First-principles data

Within r²SCAN, monoclinic BaGe3Te4 [Pm, monoclinic] ((100)-plane biaxial strain: -0.75%) is found to have a maximum first-shell Ba–neighbour separation r_max of 3.650 Å and an out-of-plane strain normal to (100) of 1.295 %.
Within HSE, Ba2ZnBi2 [Ibam] (+1.2% uniaxial strain along [010]) is found to have a maximum first-shell Ba–neighbour separation r_max of 3.692 Å and a mean lateral strain ε_lat of -0.217 %.
orthorhombic BaCu2O3 [Cmmm, orthorhombic] ((001)-plane biaxial strain: -0.5%) was studied in r²SCAN, where its maximum first-shell Ba–neighbour separation r_max equals 2.797 Å and its out-of-plane strain normal to (001) equals 0.477 %.
orthorhombic BaCaPb [Pnma, orthorhombic] was studied in r²SCAN, where its maximum first-shell Ba–neighbour separation r_max equals 4.690 Å.